DFT results

Compound, System, Functional, Bader charge of the reacting Si atom at the transition state [e], Bader charge of the reacting F atom at the transition state [e], Bader charge of the reacting B atom at the transition state [e], Bader charge of the reacting I atom at the transition state [e]
"F-covered α-cristobalite SiO2(101), 4.9 F per nm²", "ligand transfer F* + BI3 → I* + BFI2, which hands I to a top Si atom (originally bonded to 3 O and 1 F), 1.63 nm² cell", r²SCAN+rVV10, 3.21, -0.91, 0.99, -0.29